Computed values

formula & space group & system & method & remark & result \\
\hline
Cu at the Σ3 (112)[1-10] symmetric tilt grain boundary (coherent twin) in bcc Mo & - & substituting for Mo, 2.74 solute atoms per nm² & r2SCAN + Landauer transport & this method missed its lab check on pure metals' clean boundaries; may not be converged & segregation-induced change in GB specific resistance 0.131 fΩ m²; RA product 0.791 fΩ m²; ⟨R⟩, average electron reflection probability 48.7 %; areal Landauer conductance 0.6154 ×10¹⁵ S/m² \\
Cl_O in amorphous In-Ga-Zn-O (In:Ga:Zn = 2:2:1) & - & at an O site originally bonded to In at 2.12 Å, Zn at 2.13 Å, In at 2.19 Å, In at 2.25 Å, Fermi level at the conduction band minimum, against ½Cl2 and ½O2 & HSE06 (relaxed in HSE06) & a learned potential made the glass; not checked against measurements; one site in one model & defect formation energy E^f[X^q] for q = +1 1.36 eV \\
a-Si$_3$N$_4$ with 4.3 NH$_2$/nm² and 4.3 NH/nm² & - & reaction [C4H10O3Si]H* + HfCp(NMe2)3 → [C4H10O3Si]Hf(C5H5)(NMe2)2* + HNMe2 (HfCp(NMe2)3 = (cyclopentadienyl)tris(dimethylamido)hafnium) at a full inhibitor layer of butyltrihydroxysilane (bound by Si(nBu)(OH)3 + NH2* → SiC4H11O3* + NH3; 3.4 per nm²), 1.16 nm² supercell, gas pressure 10 Pa & transition-state theory on rev-vdW-DF2//r2SCAN+rVV10 & not checked against measurements; an unconfirmed saddle; its edge-sharing tetrahedra may be unusually reactive; one patch of a glass that a learned potential made; the slab has a lower form; with estimated vibrations & Arrhenius activation energy of the reaction from the adsorbed state at 250 °C 0.88 eV; decadic logarithm of the rate coefficient in s⁻¹ for reaction out of the adsorbed state at 250 °C 0.5; log k$_b$ (base 10, backward reaction, s⁻¹) at 250 °C 10.5; decadic logarithm of the reaction probability per incident molecule at 250 °C -13.7 \\
AlNi & Pm$\bar{3}$m & Co on Ni's site at the antiphase boundary on (110), R = 1/2[1$\bar{1}$1], after in-plane sliding away from the ideal structure & r²SCAN & - & magnetic moment of the cobalt atom on the lattice site closest to the fault 1.06 μB; m_Co away from the fault (bulk-like site) 1.16 μB \\
gaseous GeBrI2 & - & name: bromodiiodogermyl radical & binary-encounter-Bethe (BEB) theory on Hartree-Fock orbitals with an ωB97M-V threshold & not checked against measurements & total electron impact ionisation cross-section at 70 eV 17.0 Å²; total electron impact ionisation cross-section at 100 eV 15.5 Å²; total electron impact ionisation cross-section at 200 eV 11.3 Å²; total electron impact ionisation cross-section at 500 eV 6.17 Å²; total electron impact ionisation cross-section at 1000 eV 3.63 Å² \\
a-GaZnO (Ga:Zn = 1:2) & - & Zn atom (neighbours O at 1.96, 1.98, 1.99 and 2.02 Å; nearest metal Zn at 2.91 Å; 2.9 Å from the defect) at interstitial H (charge 0; as H on metal; nearest metals Zn at 1.6 Å, Zn at 1.7 Å, Ga at 2.6 Å, Zn at 2.7 Å and Zn at 2.9 Å) & r²SCAN & a learned potential made the glass; the structure isn't a minimum in HSE06; this form is never the stable one in HSE06 & N$_s$↑ − N$_s$↓ in the atom's PAW sphere -0.002 electrons; spin-up minus spin-down p occupancy of the atom's PAW sphere -0.002 electrons; d component of the site-projected spin magnetisation (PAW sphere) 0.003 electrons \\
AlN(0001) with 0.75 ML NH$_2$ + 0.25 ML NH$_3$ on the surface Al atoms & - & reaction N-H* + SiMe3(NMe2) → N-SiMe3* + HNMe2 (SiMe3(NMe2) = (dimethylamino)trimethylsilane), 1.00 nm² supercell & r2SCAN+rVV10 & the polar slab has an unscreened field & d(Si–N) of the new bond in the product 1.82 Å \\
otherwise H-covered Si(001)-2×1 & - & reaction SiH3CH3(g) → SiH3* + CH3* (dissociative adsorption; SiH3 goes to the Ge atom and CH3 to the Si atom) at the two atoms of one dimer (bare Si and bare Ge), 2.36 nm² cell & transition-state theory on ωB97M-V//r2SCAN+rVV10 & r2SCAN+rVV10 missed its lab check on barriers & log10(k/s⁻¹) from the adsorbed state at 800 °C 5.2; log10(k/s⁻¹) from the adsorbed state at 1000 °C 6.3 \\
alpha-quartz O$_2$Si & P3$_2$21 & Na$_{i}$-B$_{Si}$ associate, charge 0, C1 symmetry, local vibrational mode: the 2nd highest of 3, in a phonon gap & HSE06 at r2SCAN's lattice & its lab check passed, but had no case like this & harmonic frequency 973 cm^-1 \\
(111)-oriented CoSi$_2$ with a bare surface ending in the atomic planes Si, Co, Si & - & surface Si atom (bonded to 3 Co and Si, and to C of the adsorbate; level with the adsorbate-free surface's top heavy atom; one of 2 alike) beside intact adsorbed C2H2, coverage 0.91 × 10¹⁴ cm⁻² & r2SCAN on r2SCAN+rVV10 geometries & - & atoms-in-molecules (AIM) charge on Si in the ground state 1.07 e; final-state partial charge on Si from Bader analysis, including the charge of the core hole 0.14 e \\
wurtzite GaN alloyed with Gd at 50% of the cation sites & - & stress-free, single Ga$_{24}$Gd$_{24}$N$_{48}$ special quasirandom structure, lowest-barrier path found without constraints for polarization reversal in 48 formula units & r2SCAN+rVV10 & not checked against measurements & switching barrier E$_b$ 42.9 meV per formula unit \\
an As dangling bond (backed by two Ga and one As) near the interface of Al2O3 on As-terminated GaAs(001) & - & 1.6 Å into the GaAs from interface 2, the lower As-terminated (001) face of GaAs against Al2O3, total charge 0, reaction: As-H → bare As + H in a nearby bond & r²SCAN & one path at one site in one model; the bonds that change differ from those named; not checked against measurements & reaction energy, ΔE -0.43 eV \\
AlH–N(CH$_3$)$_3$ bond cleavage in adsorbed AlH(N(CH$_3$)$_3$), leaving AlH* and N(CH$_3$)$_3$*, on the Al/Ir-terminated (110) surface of IrAl & - & - & optB88-vdW//rev-vdW-DF2 & this method puts whole depositions too far uphill; a bond is so stretched that an adsorbate may be little more than its pieces & energy of reaction with all species adsorbed separately 0.11 eV \\
SiH$_2$I$_2$ + SiH$_3$ → SiH$_2$I + SiH$_3$I (abstraction, gas phase) & - & - & transition-state theory with Eckart tunneling on PW6B95-D3(BJ)//ωB97X-D3(BJ) & - & log10 rate constant (cm3 molecule-1 s-1, 100 °C, high-P limit) -15.1; log10 rate constant (cm3 molecule-1 s-1, 200 °C, high-P limit) -14.8; log10 rate constant (cm3 molecule-1 s-1, 300 °C, high-P limit) -14.5; log10 rate constant (cm3 molecule-1 s-1, 400 °C, high-P limit) -14.3 \\
third transition state in the aqueous cleavage of the Ge-H bond of GeH(GeH3)(OH)-H (a cluster model of germanium) by F⁻ & - & 3 further explicit waters, etchant at 1 mol/L, associative path; at this point: H transfer & ωB97M-V/SMD//B3LYP-D4 & - & intrinsic atomic orbital (IAO) charge on the Ge center 1.06 e; net atomic charge of the leaving H from IAO population analysis -0.47 e \\
bare Si(100) p(2×2) surface with tilted dimers & - & Cl atom (bonded to Si of the surface) of reacted ClF3 (split into Cl (on Si) and 3 × F (on Si)), coverage 0.85 × 10¹⁴ cm⁻² & r2SCAN ΔSCF on r2SCAN+rVV10 geometries & not checked against measurements; other products may be lower & Cl 2p3/2 chemical shift referenced to the chlorine atom bonded to 3 F in the free ClF$_3$ molecule -8.82 eV; initial-state component of the Cl 2p3/2 binding energy shift with respect to Cl coordinated by 3 F atoms in gaseous ClF$_3$ -6.07 eV; Cl 2p3/2 core-level shift minus its initial-state part, relative to Cl bonded to 3 F in gas-phase ClF$_3$ -2.75 eV \\
Pca2_1 ZrO$_2$ (011) slab in vacuum (6 cation layers) & - & P$_s$ along c, 1 × (F⁻ adsorbed on the + face, F replacing O on the − face) per cell of area 38 Å² & r2SCAN+rVV10 & not checked against measurements & average Bader charge per cation in cation layer 1 from the P+ surface 2.65 e; average Bader charge per cation in cation layer 2 from the P+ surface 2.66 e; average Bader charge per cation in cation layer 3 from the P+ surface 2.68 e; average Bader charge per cation in cation layer 4 from the P+ surface 2.67 e; average Bader charge per cation in cation layer 5 from the P+ surface 2.70 e; average Bader charge per cation in cation layer 6 from the P+ surface 2.63 e \\
reaction Ti(N(CH3)2)3(Cp)* → Ti(cyclo[CCHCHCHCH])(N(CH3)2)3* + H* on N/Ti-terminated TiN(100) & - & - & harmonic transition-state theory on RPBE//rev-vdW-DF2 & - & log10 of the reverse reaction rate per site in s⁻¹ at unit coverages and 300 °C 0.0; log10 of the reaction probability per gas-surface collision at 300 °C -31.5 \\
fluorine incorporated in place of oxygen in an amorphous InGaZnO$_4$ network quenched at 3 kelvin per picosecond & - & - & HSE06 (relaxed in HSE06) & a learned potential made the glass; not checked against measurements; some sites trap no further electrons; some of its traps are shallow in r2SCAN, and may ionise in a larger cell & standard deviation of the ε(+1/-1) transition level across defect sites 0.24 eV \\
Al-terminated θ-CuAl2(001) with a flat, clean surface & - & in-plane cell area 144 Å² & LAK + Boltzmann transport & the same calculation in r2SCAN missed its lab check on pure metals & diffusivity of surface scattering, 1 - p (0 if perfectly specular) 0.180; slope of film resistivity versus inverse thickness per surface, thick-film limit 3.64 μΩ cm nm; diffuse scattering fraction 1 - p before relaxation (0 for specular scattering) 0.177; excess resistivity × film thickness per surface, thick-film limit, assuming completely diffuse surface scattering 20.23 μΩ cm nm \\
gas-phase dissociative electron attachment e⁻ + MgCl(NEt2) → Mg(NEt2)⁻ + Cl & - & - & ωB97M-V//ωB97X-D3(BJ) & not checked against measurements & minimum energy thermochemically required for the reaction at 0 K 3.90 eV \\
gas-phase ion-pair formation e⁻ + AlMe2(SMe) → AlMe2⁺ + SMe⁻ + e⁻ & - & - & B2GP-PLYP-D3(BJ)//ωB97X-D3(BJ) & not checked against measurements & minimum energy thermochemically required for the reaction at 0 K 8.28 eV \\
reaction MoCl4* + Si* → MoCl3* + SiCl* on Si-terminated hexagonal MoSi2(10-11) & - & - & harmonic transition-state theory on r2SCAN+rVV10//rev-vdW-DF2 & the same calculation in rev-vdW-DF2 missed its lab check on barriers; the surface itself rearranges & log10(k$_f$/s⁻¹) at 200 °C, per site at unit coverages 6.5; log10(k$_f$/s⁻¹) at 300 °C, per site at unit coverages 7.6; log10(k$_f$/s⁻¹) at 400 °C, per site at unit coverages 8.3; log10 of the reverse reaction rate per site in s⁻¹ at unit coverages and 300 °C 1.0 \\
two-dimensional NbOBr$_2$ monolayer with the NbOI$_2$-type lattice & - & biaxial strain: +2%, starting geometry for relaxation: polar & PBEsol & not checked against measurements & energy of the valence band top measured from the vacuum level above -5.580 eV; E$_C$ − E$_{vac}$,top -4.686 eV \\
bare W(110) slab & - & tetrakis(dimethylamido)hafnium adsorbed on a full inhibitor layer of acetic acid (bound by AcOH → C2H3O2* + ½ H2; 7.4 per nm²), less one molecule per cell,, 1.48 nm² supercell & r2SCAN+rVV10 & not checked against measurements & energy change on adsorption of the intact molecule (negative if bound) -0.54 eV \\
Hg$_{11}$K$_3$ & Immm & r2SCAN-relaxed structure, a < b < c & PBEsol + Boltzmann transport with a constant mean free path & not checked against measurements & three-axis average of the transverse orbital MR at a field-mean free path product of 100 T nm 7.3 %; three-axis average of the transverse orbital MR at a field-mean free path product of 1000 T nm 140 %; orbital contribution to the longitudinal magnetoresistance at Bλ = 100 T nm, averaged over x, y and z 3.9 %; orbital contribution to the longitudinal magnetoresistance at Bλ = 1000 T nm, averaged over x, y and z 45 % \\
O interstitial in amorphous Ga-Zn-O (Ga:Zn = 5:1) & - & at a site where it rests at charge 0 as a peroxide ion, with O bonded to Ga at 1.94 Å, Ga at 2.27 Å, and O bonded to Ga at 1.92 Å, Zn at 2.25 Å, Ga at 2.32 Å & HSE06 & a learned potential made the glass; not checked against measurements, and a related check on crystals missed; a single hole may be bound too weakly; one site in one model & correlation energy U including structural relaxation 0.03 eV \\
hydroxyl-covered (0001) face of alpha-Al$_2$O$_3$ bearing 15.3 bridged OH groups per square nanometre & - & O atom (bonded to Mo; accepting an H bond from O) of intact adsorbed MoOCl4, coverage 0.73 × 10¹⁴ cm⁻² & r2SCAN ΔSCF on r2SCAN+rVV10 geometries & its lab check passed, but had no case like this; a bond of the surface opens; less sure, as electrons probably drifted into a level that the hole pulls down & O 1s binding energy (referenced to the vacuum level of the adsorbate-free surface, calibrated to one measured line) 535.76 eV; O 1s binding energy shift relative to the substrate peak 1.52 eV; core-hole screening contribution to the O 1s BE shift relative to the substrate signal -1.62 eV \\
reaction acac* → CH3C(CH)O* + CH3CO* on Al/Rh-terminated RhAl(110) & - & acac: acetylacetonate & rev-vdW-DF2 & not checked against measurements & energy of reaction with all species adsorbed separately 0.08 eV \\
Ru(0001) (clean surface) & - & O atom (bonded to C, and to Ru of the surface) of intact adsorbed HCOOH, coverage 0.99 × 10¹⁴ cm⁻² & r2SCAN+rVV10 & at best metastable, as a reacted form is lower & O–C bond length 1.23 Å; O–Ru bond length to the surface 2.16 Å; z coordinate relative to the highest non-hydrogen atom of the slab without adsorbate 2.2 Å \\
substitutionally doped 2H-WSe$_2$ (P63/mmc, Nb on W, site fraction 12.5%, N_Nb = 2.0×10²¹ cm⁻³) & - & neutral dopants periodically arranged in the layered bulk, cell fixed to the undoped r2SCAN+rVV10 one, spin-orbit interaction omitted & r2SCAN on r2SCAN+rVV10 geometries & the same calculation in HSE06 missed its lab check; the sampled k-points may miss some valleys & optical effective mass of the undoped host with the same number of holes in a jellium background 0.911 mₑ; ħω_p (unscreened, undoped host with jellium background, equal hole density) 1.75 eV \\
Al$_3$Pd$_2$ & P$\bar{3}$m1 & jump of one host Pd atom into a neighboring Pd vacancy, jump vector (0.33, 0.67, -0.31) in fractional coordinates, jump length 2.93 Å & r²SCAN & not checked against measurements & migration barrier 2.49 eV \\